Computed values

| compound | functional | remark | result | experiment |
|---|---|---|---|---|
| Ru on BeTe(110) | r²SCAN with HSE06 band edges | this method failed a lab check: a barrier's change between two contacts on one III–V crystal; this method failed a lab check: a barrier's change between two nitrides or other such compounds on Si or Ge | electron barrier 1.43 eV; hole barrier 0.979 eV | - |
| YSi on Si(110) | r²SCAN with HSE06 band edges | this method failed a lab check: a barrier's change on adding atoms | electron barrier 0.543 eV; hole barrier 0.576 eV | - |
| YSb(100) [Fm-3m] deposited on SrS(100) [Fm-3m] | r²SCAN+rVV10 with HSE06 band edges | this method failed a lab check: a barrier's change between two metals on one substrate | electron barrier 0.601 eV; hole barrier 2.82 eV | - |
| W2C(010) [Pbcn] deposited on BAs(110) [F-43m] | r²SCAN+rVV10 with HSE06 band edges | this method failed a lab check: a barrier's change between two metals on one substrate | electron barrier 1.61 eV; hole barrier 0.145 eV | - |
| ErSi on Si(110) | r²SCAN with HSE06 band edges | 4f levels left out | electron barrier 0.512 eV; hole barrier 0.607 eV | ErSi on Si: Schottky barrier for electrons = 0.28 eV (film, to inversion layer on p-type Si), Schottky barrier for holes = 0.84 eV (p-type substrate) |
| TiAl(101) on ZrO2(101) (tetragonal zirconia structure) | r²SCAN+rVV10 with HSE06 band edges | - | electron barrier 1.33 eV | - |
| NdSb(100) [Fm-3m] deposited on MgO(100) [Fm-3m] | r²SCAN+rVV10 with HSE06 band edges | this method failed a lab check: a barrier's change between two metals on one substrate; 4f levels left out | electron barrier 3.46 eV; hole barrier 3.24 eV | - |
| WSi2(110) [I4/mmm] deposited on SiGe(110) [F-43m] | r²SCAN+rVV10 with HSE06 band edges | this method failed a lab check: a barrier's change between two metals on one substrate | electron barrier 0.796 eV; hole barrier 0.213 eV | - |
| Ta on AlAs(110) | r²SCAN with HSE06 band edges | this method failed a lab check: a barrier's change between two contacts on one III–V crystal; this method failed a lab check: a barrier's change between two nitrides or other such compounds on Si or Ge | electron barrier 0.826 eV; hole barrier 1.17 eV | - |
| CoSi2 on Cd2SeTe(110) | r²SCAN with HSE06 band edges | this method failed a lab check: a barrier's change between two contacts on one III–V crystal; this method failed a lab check: a barrier's change between two nitrides or other such compounds on Si or Ge | electron barrier -0.00218 eV; hole barrier 1.10 eV | - |
| NiSi2 on GaP(001) | r²SCAN with HSE06 band edges | this method failed a lab check: a barrier's change between two contacts on one III–V crystal; this method failed a lab check: a barrier's change between two nitrides or other such compounds on Si or Ge | electron barrier 1.59 eV; hole barrier 0.641 eV | - |
| V on CdSe(10-10) | r²SCAN with HSE06 band edges | this method failed a lab check: a barrier's change between two contacts on one III–V crystal; this method failed a lab check: a barrier's change between two nitrides or other such compounds on Si or Ge | electron barrier -0.344 eV; hole barrier 1.76 eV | - |
| W on ZnTe(001) | r²SCAN with HSE06 band edges | this method failed a lab check: a barrier's change between two contacts on one III–V crystal; this method failed a lab check: a barrier's change between two nitrides or other such compounds on Si or Ge | electron barrier 1.25 eV; hole barrier 0.708 eV | - |
| C2/m CuAl(11-2) on F-43m AlSb(110) | r²SCAN+rVV10 with HSE06 band edges | this method failed a lab check: a barrier's change between two metals on one substrate | electron barrier 0.968 eV; hole barrier 0.586 eV | - |
| Im-3m V(110) on P-3m1 Mg3Sb2(0001) | r²SCAN+rVV10 with HSE06 band edges | this method failed a lab check: a barrier's change between two metals on one substrate | electron barrier -0.288 eV; hole barrier 0.806 eV | - |
| Cu on BP(001) | r²SCAN with HSE06 band edges | this method failed a lab check: a barrier's change between two contacts on one III–V crystal; this method failed a lab check: a barrier's change between two nitrides or other such compounds on Si or Ge | electron barrier 1.17 eV; hole barrier 0.780 eV | - |